DFT results

Calculations on KYHf$_{2}$O$_{6}$ (space group P4/mmm) with MS2 (remark: doubtful: it includes the strain energy of another functional's geometry) yield a heat of formation of -3.36 eV per atom. Calculations on SrMnTaO$_{5}$ (space group C2/c) with PBE+U yield a heat of formation of -2.95 eV per atom. Calculations on GePb$_{2}$O$_{6}$ (space group C2) with DFT-PBE yield a heat of formation of -1.00 eV per atom. With PET-OMAD-S (machine-learned potential), we obtain for Sn$_{3}$Ge$_{7}$C$_{2}$ (space group Cm) a heat of formation of 0.43 eV per atom. With MACE-MPA-0 (machine-learned potential), we obtain for IrCu$_{4}$Al$_{7}$ (space group Pmmm) a heat of formation of -0.20 eV per atom. With PBE+D3(BJ), we obtain for PbMgSe2 (space group P-6m2) a heat of formation of -0.60 eV per atom. Calculations on ScV (space group R-3m) with DFT-PBEsol (remark: doubtful) yield a heat of formation of 0.44 eV per atom. Calculations on WMo$_{3}$Te$_{8}$ (space group Pmm2) with PET-OMat-S (machine-learned potential) (remark: doubtful: it includes the strain energy of another functional's geometry) yield a heat of formation of -0.23 eV per atom. When AuSn4 (phase not stated) is measured, the formation enthalpy is -9.25 kcal/mol (298.15 K). With SevenNet-0 (machine-learned potential), we obtain for eta-AuSn$_{4}$ (space group Ccce) a heat of formation of -0.10 eV per atom. Calculations on TiWSi (space group P$\bar{6}$2m) with DFT-PBEsol yield a heat of formation of -0.52 eV per atom. Calculations on Cs3KAg2Bi2 (space group Pm) with DFT-PBE yield a heat of formation of -0.33 eV per atom. Calculations on a two-dimensional structure of BiSbSeTe$_{2}$ with LAK yield a heat of formation of -0.16 eV per atom. Calculations on GeSi2C2Sn (space group Imm2) with DFT (r2SCAN) (remark: doubtful: it includes the strain energy of another functional's geometry) yield a heat of formation of 0.35 eV per atom. Calculations on LaYV$_{2}$O$_{6}$ (space group P$\bar{3}$m1) (ferromagnetic configuration) with DFT-PBE (remark: doubtful: it includes the strain energy of another functional's geometry) yield a heat of formation of -2.77 eV per atom. In the lab, CrN (Fm-3m) shows a formation enthalpy of -123 kJ/mol (298 K). Calculations on CrN (space group P6$_{3}$/mmc) with DFT-PBE yield a heat of formation of -0.50 eV per atom. Calculations on LaIr5 (space group P6/mmm) with DFT-PBEsol yield a heat of formation of -0.22 eV per atom. Calculations on Cu3In5Sn3Sb (space group Amm2) with DFT-PBEsol yield a heat of formation of 0.03 eV per atom. Calculations on Bi4Se3 (space group R-3m) with WC yield a heat of formation of -0.30 eV per atom. Calculations on Cr$_{2}$Cl$_{5}$ (space group C2/c) with DFT-PBE yield a heat of formation of -0.97 eV per atom. Calculations on Cr2SeTe (space group P4mm) with rev-vdW-DF2 yield a heat of formation of -0.11 eV per atom. With revPBE, we obtain for PdPt$_{3}$Ge$_{2}$Si$_{2}$ (space group Pm) a heat of formation of -0.50 eV per atom. With PW91, we obtain for VSiC2 (space group P3m1) a heat of formation of -0.03 eV per atom. With LAK, we obtain for Al$_{2}$NAs (space group P$\bar{4}$m2) a heat of formation of -0.64 eV per atom. Calculations on YHf2TaO8 (space group I-4) with MACE-MPA-0 (machine-learned potential) yield a heat of formation of -3.51 eV per atom.